First-principles data

amorphous Si82Al18 oxide; r2SCAN+rVV10 (remark: a learned potential made the glass); mass density (ρ): 2.277 g/cm3; Young modulus: 71.4 GPa; cation coordination number (mean): 4.01; mean nearest-neighbour bond distance: 1.639 angstrom; formation energy: -2.99 eV per atom
glassy HfO2–Al2O3–Lu2O3–La2O3 (58.2 mol% HfO2, 16.3 mol% Al2O3, 14.9 mol% Lu2O3, 10.6 mol% La2O3); r2SCAN meta-GGA (remark: a learned potential made the glass); static dielectric constant: 17.5
glassy As39Sb6Se55 (at.%); r2SCAN+D3 (remark: a learned potential made the glass); formation energy: -0.0401 eV per atom
glassy Al2O3-B2O3 (molar ratio 71:29); r2SCAN+rVV10 (remark: a learned potential made the glass); mass density (ρ): 2.921 g/cm3; Young modulus: 142 GPa; cation coordination number (mean): 4.30; mean nearest-neighbour bond distance: 1.729 angstrom; formation energy: -3.01 eV per atom
glassy Hf0.91La0.09O1.68N0.19; r2SCAN+rVV10 (remark: a learned potential made the glass); mass density (ρ): 9.352 g/cm3; Young modulus: 145 GPa; cation coordination number (mean): 6.40; mean nearest-neighbour bond distance: 2.162 angstrom; formation energy: -3.53 eV per atom
glassy Ge32As28Se22S18 (at.%); r2SCAN with HSE06's shift (remark: a learned potential made the glass; this method failed a lab check: Tauc gap, between like materials); theoretical Tauc bandgap Eg: 1.08 eV
amorphous Ge16Sb11Se73; r2SCAN with HSE06's shift (remark: a learned potential made the glass); refractive index n at λ = 1550 nm: 2.729
amorphous Y67La33 oxide; r2SCAN+rVV10 (remark: a learned potential made the glass); mass density (ρ): 5.428 g/cm3; Young modulus: 96.1 GPa; cation coordination number (mean): 6.04; mean nearest-neighbour bond distance: 2.338 angstrom; formation energy: -3.74 eV per atom
amorphous Sb30Te70; r2SCAN+rVV10 (remark: a learned potential made the glass); mass density (ρ): 5.888 g/cm3; Young modulus: 20.9 GPa; average coordination number: 2.61; formation energy: 0.0226 eV per atom
glassy Ge31Si28Te8Se33 (at.%); r2SCAN+rVV10 (remark: a learned potential made the glass); mass density (ρ): 4.145 g/cm3; Young modulus: 40.0 GPa; average coordination number: 3.18; mean nearest-neighbour bond distance: 2.420 angstrom; formation energy: -0.0743 eV per atom
glassy Ag5Ge36Te59 (at.%); r2SCAN meta-GGA (remark: a learned potential made the glass); static dielectric constant: 31.7
glassy Si0.8Y0.2O0.85N0.7; r2SCAN+rVV10 (remark: a learned potential made the glass); mass density (ρ): 3.338 g/cm3; Young modulus: 132 GPa; cation coordination number (mean): 4.42; mean nearest-neighbour bond distance: 1.878 angstrom; formation energy: -2.21 eV per atom
amorphous Si81Ca19 oxynitride with 73% N; r2SCAN+rVV10 (remark: a learned potential made the glass); mass density (ρ): 2.963 g/cm3; Young modulus: 172 GPa; cation coordination number (mean): 4.47; mean nearest-neighbour bond distance: 1.936 angstrom; formation energy: -1.66 eV per atom
amorphous As41Sb18Te27.5Se13.5; r2SCAN+D3 (remark: a learned potential made the glass); formation energy: 0.0414 eV per atom
glassy Ge13Sb42Te34Se11 (at.%); r2SCAN meta-GGA (remark: a learned potential made the glass); static dielectric constant: 42.4
glassy In2O3–ZnO–GeO2–SnO2 (27.4 mol% In2O3, 38.2 mol% ZnO, 17.8 mol% GeO2, 16.6 mol% SnO2); r2SCAN+rVV10 (remark: a learned potential made the glass); mass density (ρ): 6.169 g/cm3; Young modulus: 106 GPa; cation coordination number (mean): 5.13; mean nearest-neighbour bond distance: 2.061 angstrom; formation energy: -1.73 eV per atom
glassy SnO2-In2O3 (molar ratio 85.7:14.3); r2SCAN meta-GGA (remark: a learned potential made the glass); static dielectric constant: 16.5
glassy In2O3–SiO2–WO3 (39.9 mol% In2O3, 35 mol% SiO2, 25.2 mol% WO3); r2SCAN with HSE06's shift (remark: a learned potential made the glass); theoretical Tauc bandgap Eg: 3.85 eV; refractive index n at λ = 633 nm: 1.914
glassy Hf0.72Si0.28O1.71N0.19; r2SCAN meta-GGA (remark: a learned potential made the glass); static dielectric constant: 14.7
melt-quenched amorphous Fe84P16 (at.%); r2SCAN meta-GGA (remark: a learned potential made the glass); mass density (ρ): 7.202 g/cm3; average coordination number: 12.4; mean nearest-neighbour bond distance: 2.573 angstrom; formation energy: -0.0696 eV per atom
glassy Ge18Si9Te59.9Se13.1 (at.%); a learned potential; mass density (ρ): 4.835 g/cm3; number density: 28.45 atoms/nm³; average coordination number: 2.609
glassy C20H8N8Si64 (mass density 2.433 g cm⁻³); r2SCAN+rVV10 (remark: a learned potential made the glass); Young modulus: 147 GPa; average coordination number: 3.90; mean nearest-neighbour bond distance: 2.088 angstrom; formation energy: 0.0648 eV per atom; pressure (p): -3.0 GPa
glassy Ge18Si12Te70 (at.%); r2SCAN+rVV10 (remark: a learned potential made the glass); mass density (ρ): 5.017 g/cm3; Young modulus: 19.8 GPa; average coordination number: 2.63; mean nearest-neighbour bond distance: 2.629 angstrom; formation energy: 0.0451 eV per atom
Si-Y-Al-Mg-O-N glass (cation ratio Si:Y:Al:Mg = 73:11:10:6, N/(N+O) = 0.2); r2SCAN meta-GGA (remark: a learned potential made the glass); static dielectric constant: 7.36
glassy ZrO2–Ta2O5–Nb2O5 (58.2 mol% ZrO2, 22 mol% Ta2O5, 19.9 mol% Nb2O5); r2SCAN+rVV10 (remark: a learned potential made the glass); mass density (ρ): 6.032 g/cm3; Young modulus: 102 GPa; cation coordination number (mean): 6.03; mean nearest-neighbour bond distance: 2.042 angstrom; formation energy: -3.21 eV per atom
glassy Ge34Sb27Se39 (at.%); r2SCAN+rVV10 (remark: a learned potential made the glass); mass density (ρ): 5.198 g/cm3; Young modulus: 31.5 GPa; average coordination number: 3.00; mean nearest-neighbour bond distance: 2.586 angstrom; formation energy: -0.0522 eV per atom
glassy TiO2–Ta2O5–GeO2 (75.3 mol% TiO2, 12.4 mol% Ta2O5, 12.4 mol% GeO2); r2SCAN+rVV10 (remark: a learned potential made the glass); mass density (ρ): 5.030 g/cm3; Young modulus: 107 GPa; cation coordination number (mean): 5.53; mean nearest-neighbour bond distance: 1.932 angstrom; formation energy: -3.06 eV per atom
glassy In2O3-SnO2-Ga2O3 (molar ratio 39.1:49.6:11.3); r2SCAN+rVV10 (remark: a learned potential made the glass); mass density (ρ): 6.597 g/cm3; Young modulus: 114 GPa; cation coordination number (mean): 5.60; mean nearest-neighbour bond distance: 2.095 angstrom; formation energy: -1.81 eV per atom
glassy HfO2–SiO2–Al2O3 (46 mol% HfO2, 39.1 mol% SiO2, 14.9 mol% Al2O3); r2SCAN+rVV10 (remark: a learned potential made the glass); mass density (ρ): 5.425 g/cm3; Young modulus: 110 GPa; cation coordination number (mean): 4.94; mean nearest-neighbour bond distance: 1.897 angstrom; formation energy: -3.31 eV per atom
glassy Ge6As37Sb17Te18Se22 (at.%); a learned potential; mass density (ρ): 5.045 g/cm3; number density: 32.62 atoms/nm³; average coordination number: 2.777
glassy Al2O3–ZrO2–La2O3 (27.4 mol% Al2O3, 51.9 mol% ZrO2, 20.7 mol% La2O3); r2SCAN+rVV10 (remark: a learned potential made the glass); mass density (ρ): 5.075 g/cm3; Young modulus: 118 GPa; cation coordination number (mean): 5.95; mean nearest-neighbour bond distance: 2.170 angstrom; formation energy: -3.55 eV per atom
glassy In2O3-SnO2-ZnO (molar ratio 42.9:42.9:14.3); r2SCAN with HSE06's shift (remark: a learned potential made the glass); refractive index n at λ = 633 nm: 2.126